DFT results

1. the reaction CH2CHCH2O* + O* → CH2CHCHO* + OH* on Cu(111): harmonic transition-state theory on rev-vdW-DF2 (remark: this method missed its lab check on barriers) log10 of the forward rate constant in site⁻¹ s⁻¹ at 200 °C and unit coverages 6.3, log10 of the forward rate constant in site⁻¹ s⁻¹ at 300 °C and unit coverages 7.4, log10 of the forward rate constant in site⁻¹ s⁻¹ at 400 °C and unit coverages 8.2, log10 of the reverse rate constant in s⁻¹ at 300 °C, per site at unit coverages 3.3
2. loss of one Br atom from adsorbed Al(CH3)2Br to the Al/Sc-terminated Al3Sc(111) surface, leaving Al(CH3)2* and Br*: harmonic transition-state theory on rev-vdW-DF2 (remark: this method missed its lab check on barriers; the saddle is mainly another motion than the bond's breaking) log10 of the forward rate coefficient in s⁻¹ at 200 °C 10.4, log10 of the forward rate coefficient in s⁻¹ at 300 °C 10.8, log10 of the forward rate coefficient in s⁻¹ at 400 °C 11.0, log10 of the reverse rate constant in s⁻¹ at 300 °C, per site at unit coverages 8.5, log10 of the fraction of gas-phase collisions with the surface that lead to reaction at 300 °C 0.0
3. the reaction MoO(NH2)Cl2* → MoOCl2* + NH2* on Mo/N-terminated β-Mo2N(001): harmonic transition-state theory on rev-vdW-DF2 (remark: this method missed its lab check on barriers) log10 of the forward rate coefficient in s⁻¹ at 200 °C 0.1, log10 of the forward rate coefficient in s⁻¹ at 300 °C 2.4, log10 of the forward rate coefficient in s⁻¹ at 400 °C 4.0, log10 of the reverse rate constant in s⁻¹ at 300 °C, per site at unit coverages 8.9
4. loss of one H atom from adsorbed CH3CH to the Co/Si-terminated CoSi(100) surface, leaving CH2CH* and H*: harmonic transition-state theory on optB88-vdW//rev-vdW-DF2 (remark: the same calculation in rev-vdW-DF2 missed its lab check on barriers) log10 of the forward rate coefficient in s⁻¹ at 200 °C 10.9, log10 of the forward rate coefficient in s⁻¹ at 300 °C 11.3, log10 of the forward rate coefficient in s⁻¹ at 400 °C 11.6, log10 of the reverse rate constant in s⁻¹ at 300 °C, per site at unit coverages 9.7
5. step RuO3(OH)* + H* → RuO3* + H2O* on RuAl(100) with Al termination: harmonic transition-state theory on optB88-vdW//rev-vdW-DF2 (remark: the same calculation in rev-vdW-DF2 missed its lab check on barriers; a much lower path may exist; probably too high; only an estimate, as no saddle converged) log10 of the forward rate constant in site⁻¹ s⁻¹ at 200 °C and unit coverages -10.0, log10 of the forward rate constant in site⁻¹ s⁻¹ at 300 °C and unit coverages -5.7, log10 of the forward rate constant in site⁻¹ s⁻¹ at 400 °C and unit coverages -2.6, log10 of the reverse rate constant in s⁻¹ at 300 °C, per site at unit coverages 4.1
6. F* + H2* → H* + HF* on W(110): harmonic transition-state theory on r²SCAN+rVV10//rev-vdW-DF2 (remark: the same calculation in rev-vdW-DF2 missed its lab check on barriers) log10 of the forward rate constant in site⁻¹ s⁻¹ at 200 °C and unit coverages 2.8, log10 of the forward rate constant in site⁻¹ s⁻¹ at 300 °C and unit coverages 4.4, log10 of the forward rate constant in site⁻¹ s⁻¹ at 400 °C and unit coverages 5.6, log10 of the reverse rate constant in s⁻¹ at 300 °C, per site at unit coverages 9.5
7. scission of surface-bound Rh(PF3)2 into surface-bound Rh(PF3) and PF3 on the Al/Rh termination of RhAl(110): harmonic transition-state theory on r²SCAN+rVV10//rev-vdW-DF2 (remark: the same calculation in rev-vdW-DF2 missed its lab check on barriers; an earlier saddle may be higher) log10 of the forward rate coefficient in s⁻¹ at 200 °C 6.3, log10 of the forward rate coefficient in s⁻¹ at 300 °C 7.3, log10 of the forward rate coefficient in s⁻¹ at 400 °C 8.1, log10 of the reverse rate constant in s⁻¹ at 300 °C, per site at unit coverages 7.0
8. step in which adsorbed CH2C(O)CCHCHC and adsorbed O react to give adsorbed CHC(O)CCHCHC and adsorbed OH on Rh(211): harmonic transition-state theory on optB88-vdW//rev-vdW-DF2 (remark: the same calculation in rev-vdW-DF2 missed its lab check on barriers) log10 of the forward rate constant in site⁻¹ s⁻¹ at 200 °C and unit coverages -0.5, log10 of the forward rate constant in site⁻¹ s⁻¹ at 300 °C and unit coverages 1.9, log10 of the forward rate constant in site⁻¹ s⁻¹ at 400 °C and unit coverages 3.5, log10 of the reverse rate constant in s⁻¹ at 300 °C, per site at unit coverages 1.5
9. the reaction OH* → H* + O* on Mo(110) precovered with 8.0 O per nm², 1.12 nm² cell: harmonic transition-state theory on rev-vdW-DF2 (remark: this method missed its lab check on clean surfaces' barriers; the layer rearranges into a higher form than its reference, and a lower one may exist) log10 of the forward rate coefficient in s⁻¹ at 200 °C 2.6, log10 of the forward rate coefficient in s⁻¹ at 300 °C 4.4, log10 of the forward rate coefficient in s⁻¹ at 400 °C 5.7, log10 of the reverse rate constant in s⁻¹ at 300 °C, per site at unit coverages -1.7
10. the reaction CH3NC(CH3)NC* + O* → CH2NC(CH3)NC* + OH* on Ru(10-15): harmonic transition-state theory on rev-vdW-DF2 (remark: this method missed its lab check on barriers) log10 of the forward rate constant in site⁻¹ s⁻¹ at 200 °C and unit coverages -1.7, log10 of the forward rate constant in site⁻¹ s⁻¹ at 300 °C and unit coverages 0.8, log10 of the forward rate constant in site⁻¹ s⁻¹ at 400 °C and unit coverages 2.6, log10 of the reverse rate constant in s⁻¹ at 300 °C, per site at unit coverages 0.5
11. the reaction TaI5* + AlH2* → TaI4* + AlH2I* on Al-terminated Al3Ta(110): harmonic transition-state theory on optB88-vdW//rev-vdW-DF2 (remark: the same calculation in rev-vdW-DF2 missed its lab check on barriers; a lower minimum lies just before the saddle; further bonds break past the saddle) log10 of the forward rate constant in site⁻¹ s⁻¹ at 200 °C and unit coverages 12.1, log10 of the forward rate constant in site⁻¹ s⁻¹ at 300 °C and unit coverages 12.1, log10 of the forward rate constant in site⁻¹ s⁻¹ at 400 °C and unit coverages 12.2
12. cleavage of hydrogen from surface-bound TaH3, with TaH2 and H both staying adsorbed, on TaSi2(10-12) terminated by silicon: harmonic transition-state theory on optB88-vdW//rev-vdW-DF2 (remark: the same calculation in rev-vdW-DF2 missed its lab check on barriers; the surface itself rearranges) log10 of the forward rate coefficient in s⁻¹ at 200 °C 8.5, log10 of the forward rate coefficient in s⁻¹ at 300 °C 9.3, log10 of the forward rate coefficient in s⁻¹ at 400 °C 9.9, log10 of the reverse rate constant in s⁻¹ at 300 °C, per site at unit coverages 9.5
13. SiH3F* → SiH2F* + H* on the Si-terminated tetragonal WSi2(112) surface: harmonic transition-state theory on RPBE//rev-vdW-DF2 log10 of the forward rate coefficient in s⁻¹ at 200 °C 8.3, log10 of the forward rate coefficient in s⁻¹ at 300 °C 8.8, log10 of the forward rate coefficient in s⁻¹ at 400 °C 9.2, log10 of the reverse rate constant in s⁻¹ at 300 °C, per site at unit coverages -0.4, log10 of the fraction of gas-phase collisions with the surface that lead to reaction at 300 °C -7.0
14. reaction Ti(CH3CH(CH3)O)(CH3C(CH3)O)* → Ti(CH3CH(CH3)O)* + CH3C(CH3)O* on Si-terminated C49-TiSi2(021) (axes a < c < b): harmonic transition-state theory on optB88-vdW//rev-vdW-DF2 (remark: the same calculation in rev-vdW-DF2 missed its lab check on barriers; the surface itself rearranges) log10 of the forward rate coefficient in s⁻¹ at 200 °C 1.7, log10 of the forward rate coefficient in s⁻¹ at 300 °C 3.7, log10 of the forward rate coefficient in s⁻¹ at 400 °C 5.0, log10 of the reverse rate constant in s⁻¹ at 300 °C, per site at unit coverages 8.8
15. scission of surface-bound CHNH2 into surface-bound NH2 and CH on the Hf/N termination of HfN(100): harmonic transition-state theory on optB88-vdW//rev-vdW-DF2 (remark: the same calculation in rev-vdW-DF2 missed its lab check on barriers; the program warned about an electronic state) log10 of the forward rate coefficient in s⁻¹ at 200 °C 3.4, log10 of the forward rate coefficient in s⁻¹ at 300 °C 5.1, log10 of the forward rate coefficient in s⁻¹ at 400 °C 6.3, log10 of the reverse rate constant in s⁻¹ at 300 °C, per site at unit coverages -0.7
16. the reaction CHOH* → CH* + OH* on Al/Ir-terminated IrAl(110): harmonic transition-state theory on rev-vdW-DF2 (remark: this method missed its lab check on barriers) log10 of the forward rate coefficient in s⁻¹ at 200 °C 8.4, log10 of the forward rate coefficient in s⁻¹ at 300 °C 9.2, log10 of the forward rate coefficient in s⁻¹ at 400 °C 9.7, log10 of the reverse rate constant in s⁻¹ at 300 °C, per site at unit coverages 6.6
17. the reaction cyclo[CH(SiI2)CHCHCHCH]* → cyclo[CH(SiI)CHCHCHCH]* + I* on Si-terminated MnP-type RhSi(011) (axes b < a < c): harmonic transition-state theory on r²SCAN+rVV10//rev-vdW-DF2 (remark: the same calculation in rev-vdW-DF2 missed its lab check on barriers) log10 of the forward rate coefficient in s⁻¹ at 200 °C 9.5, log10 of the forward rate coefficient in s⁻¹ at 300 °C 10.0, log10 of the forward rate coefficient in s⁻¹ at 400 °C 10.4, log10 of the reverse rate constant in s⁻¹ at 300 °C, per site at unit coverages 11.1
18. fragmentation of adsorbed CH3NC(CH2)NCH2 into CH3NCCH2 and CH2N adspecies on Si-terminated NiSi2(111): harmonic transition-state theory on r²SCAN+rVV10//rev-vdW-DF2 (remark: the same calculation in rev-vdW-DF2 missed its lab check on barriers) log10 of the forward rate coefficient in s⁻¹ at 200 °C 4.2, log10 of the forward rate coefficient in s⁻¹ at 300 °C 6.0, log10 of the forward rate coefficient in s⁻¹ at 400 °C 7.2, log10 of the reverse rate constant in s⁻¹ at 300 °C, per site at unit coverages 7.5
19. cleavage of fluorine from surface-bound SiF3, with SiF2 and F both staying adsorbed, on Mo3Si(110) terminated by silicon: harmonic transition-state theory on optB88-vdW//rev-vdW-DF2 (remark: the same calculation in rev-vdW-DF2 missed its lab check on barriers) log10 of the forward rate coefficient in s⁻¹ at 200 °C 7.6, log10 of the forward rate coefficient in s⁻¹ at 300 °C 8.4, log10 of the forward rate coefficient in s⁻¹ at 400 °C 9.1, log10 of the reverse rate constant in s⁻¹ at 300 °C, per site at unit coverages 11.6
20. the reaction Ti(CH3)CpCl2* + H* → TiCpCl2* + CH4* on Al-terminated γ-TiAl(110): harmonic transition-state theory on r²SCAN+rVV10//rev-vdW-DF2 (remark: the same calculation in rev-vdW-DF2 missed its lab check on barriers; the barrier may be far too high, as the path may not begin at the reactant's lowest pose; the slab's lower magnetic state isn't used) log10 of the forward rate constant in site⁻¹ s⁻¹ at 200 °C and unit coverages -4.2, log10 of the forward rate constant in site⁻¹ s⁻¹ at 300 °C and unit coverages -1.1, log10 of the forward rate constant in site⁻¹ s⁻¹ at 400 °C and unit coverages 1.1
21. the reaction AlH(CH3)2Cl* → AlH(CH3)Cl* + CH3* on Al-terminated Al3Ti(110): harmonic transition-state theory on RPBE//rev-vdW-DF2 (remark: the saddle is mainly another motion than the bond's breaking) log10 of the forward rate coefficient in s⁻¹ at 200 °C 9.6, log10 of the forward rate coefficient in s⁻¹ at 300 °C 10.1, log10 of the forward rate coefficient in s⁻¹ at 400 °C 10.4, log10 of the reverse rate constant in s⁻¹ at 300 °C, per site at unit coverages 6.4
22. the reaction SiCl2I2* → SiCl2I* + I* on Si-terminated hexagonal MoSi2(10-11): harmonic transition-state theory on RPBE//rev-vdW-DF2 (remark: the surface itself rearranges; the reactant is unbound in this method, so this means little) log10 of the forward rate coefficient in s⁻¹ at 200 °C 4.1, log10 of the forward rate coefficient in s⁻¹ at 300 °C 5.5, log10 of the forward rate coefficient in s⁻¹ at 400 °C 6.6
23. the reaction Ti(N(CH3)2)2(NH)* → Ti(N(CH3)2)2* + NH* on N/Ti-terminated TiN(100): harmonic transition-state theory on rev-vdW-DF2 (remark: this method missed its lab check on barriers) log10 of the forward rate coefficient in s⁻¹ at 200 °C -14.9, log10 of the forward rate coefficient in s⁻¹ at 300 °C -10.1, log10 of the forward rate coefficient in s⁻¹ at 400 °C -6.8, log10 of the reverse rate constant in s⁻¹ at 300 °C, per site at unit coverages 7.2
24. IrH(PF3)_ad → Ir(PF3)_ad + H_ad on IrSi (011) (Si-terminated, axes b < a < c): harmonic transition-state theory on rev-vdW-DF2 (remark: this method missed its lab check on barriers) log10 of the forward rate coefficient in s⁻¹ at 200 °C 4.3, log10 of the forward rate coefficient in s⁻¹ at 300 °C 5.8, log10 of the forward rate coefficient in s⁻¹ at 400 °C 6.9, log10 of the reverse rate constant in s⁻¹ at 300 °C, per site at unit coverages 8.9
25. the reaction NbI5* + SiI3* → NbI4* + SiI4* on Si-terminated NbSi2(10-12): harmonic transition-state theory on RPBE//rev-vdW-DF2 (remark: close to its periodic image, so may depend on the cell's size; further bonds break past the saddle) log10 of the forward rate constant in site⁻¹ s⁻¹ at 200 °C and unit coverages 3.6, log10 of the forward rate constant in site⁻¹ s⁻¹ at 300 °C and unit coverages 5.2, log10 of the forward rate constant in site⁻¹ s⁻¹ at 400 °C and unit coverages 6.3
26. reaction Cu(iPr-amd)* → Cu(CH3CH(CH2)NC(CH3)NCH(CH3)CH3)* + H* on Al-terminated θ-CuAl2(001) precovered with 6.6 CH3 per nm², 1.83 nm² cell, iPr-amd: N,N'-diisopropylacetamidinate: harmonic transition-state theory on rev-vdW-DF2 (remark: this method missed its lab check on clean surfaces' barriers; the surface itself rearranges; the layer rearranges into a higher form than its reference, and a lower one may exist; may be too fast, as any rise to the separated fragments isn't counted) log10 of the forward rate coefficient in s⁻¹ at 200 °C -4.7, log10 of the forward rate coefficient in s⁻¹ at 300 °C -1.7, log10 of the forward rate coefficient in s⁻¹ at 400 °C 0.4, log10 of the reactive sticking probability at 300 °C, assuming no blocking by the layer 0.0
27. reaction CH3* → CH2* + H* on Al/Ni-terminated NiAl(110) precovered with 5.3 CH3 per nm², supercell area of 0.94 nm²: harmonic transition-state theory on rev-vdW-DF2 (remark: this method missed its lab check on clean surfaces' barriers) log10 of the forward rate coefficient in s⁻¹ at 200 °C 4.7, log10 of the forward rate coefficient in s⁻¹ at 300 °C 6.2, log10 of the forward rate coefficient in s⁻¹ at 400 °C 7.2, log10 of the reverse rate constant in s⁻¹ at 300 °C, per site at unit coverages 7.7
28. reaction SiHN(CH3)2* → SiN(CH3)2* + H* on Si-terminated ZrSi2(021) (axes c < a < b): harmonic transition-state theory on rev-vdW-DF2 (remark: this method missed its lab check on barriers) log10 of the forward rate coefficient in s⁻¹ at 200 °C 11.3, log10 of the forward rate coefficient in s⁻¹ at 300 °C 11.7, log10 of the forward rate coefficient in s⁻¹ at 400 °C 12.0, log10 of the reverse rate constant in s⁻¹ at 300 °C, per site at unit coverages 5.4
29. the reaction Ta(NH3)Br2* → Ta(HBr)(NH2)Br* on N-terminated ε-TaN(10-11): harmonic transition-state theory on rev-vdW-DF2 (remark: this method missed its lab check on barriers; a lower path, on which other bonds change too, may exist; the barrier may be too low, as DFT didn't follow the whole path) log10 of the forward rate coefficient in s⁻¹ at 200 °C -8.6, log10 of the forward rate coefficient in s⁻¹ at 300 °C -4.9, log10 of the forward rate coefficient in s⁻¹ at 400 °C -2.4, log10 of the reverse rate constant in s⁻¹ at 300 °C 5.9
30. loss of one H atom from adsorbed SiHF2 to the Ni/Si-terminated NiSi(111) surface, leaving SiF2* and H*: harmonic transition-state theory on optB88-vdW//rev-vdW-DF2 (remark: the same calculation in rev-vdW-DF2 missed its lab check on barriers) log10 of the forward rate coefficient in s⁻¹ at 200 °C 8.6, log10 of the forward rate coefficient in s⁻¹ at 300 °C 9.2, log10 of the forward rate coefficient in s⁻¹ at 400 °C 9.7, log10 of the reverse rate constant in s⁻¹ at 300 °C, per site at unit coverages 5.5
31. the reaction SiClI* → SiI* + Cl* on Ru/Si-terminated CsCl-type RuSi(110): harmonic transition-state theory on rev-vdW-DF2 (remark: this method missed its lab check on barriers) log10 of the forward rate coefficient in s⁻¹ at 200 °C 7.0, log10 of the forward rate coefficient in s⁻¹ at 300 °C 7.9, log10 of the forward rate coefficient in s⁻¹ at 400 °C 8.6, log10 of the reverse rate constant in s⁻¹ at 300 °C, per site at unit coverages 11.1
32. reaction CHOH* → CH* + OH* on Si-terminated PtSi(011) (axes b < a < c): harmonic transition-state theory on rev-vdW-DF2 (remark: this method missed its lab check on barriers) log10 of the forward rate coefficient in s⁻¹ at 200 °C 4.7, log10 of the forward rate coefficient in s⁻¹ at 300 °C 6.0, log10 of the forward rate coefficient in s⁻¹ at 400 °C 6.9